Simulation summary

[r²SCAN+rVV10] IrNi in R-3m, Cu substituting for Ni, 1 in 16: DOS within ~0.4 eV of E_F = 1.303 states/eV per atom
[PBEsol] ScNi6Si6 (scandium nickel silicide) in P-31m, No. 162, copper-for-nickel substitution, 1/18 substitution: DOS within ~0.4 eV of E_F = 0.495 states/eV per atom
[PBEsol] Ta-Pd-Au compound Ta2Pd9Au in P4/mmm, No. 123, neutral palladium vacancy (site 1 of 4), 24 atoms/cell: DOS within ~0.4 eV of E_F = 0.298 states/eV per atom
[r2SCAN] Ti-Rh-Zn-Al compound TiRh4Zn2Al in P4/mmm, No. 123, neutral titanium vacancy, 32 atoms/cell: DOS within ~0.4 eV of E_F = 0.370 states/eV per atom